Calculated properties

DFT (r2SCAN) gives the Va_N–Ca_Al complex in aluminum nitride (AlN) (charge 0) (remark: such values missed their lab check) an initial-state ΔEB(N 1s) w.r.t. perfect crystal (avg. of 2 atoms at r = 2.7 Å from defect center, lower-valued of 2 site types at this r) of -0.95 eV, an initial-state N 1s core-level shift (CLS, binding-energy scale) from pristine bulk for one atom in the shell 2.7 Å from the defect center, higher in value of the shell's 2 site classes of -0.74 eV, a ΔEB(N 1s) w.r.t. perfect bulk (initial-state approx., 1 atom, 2.8 Å from defect center) of 0.57 eV, a N 1s core-electron binding energy shift ΔCEBE referenced to defect-free bulk (initial-state model, mean of 4 atoms at a distance of 3.2 Å from the defect centre) of 0.32 eV and a N 1s core-electron binding energy shift ΔCEBE referenced to defect-free bulk (initial-state model, mean of 2 atoms at a distance of 3.6 Å from the defect centre) of 0.28 eV.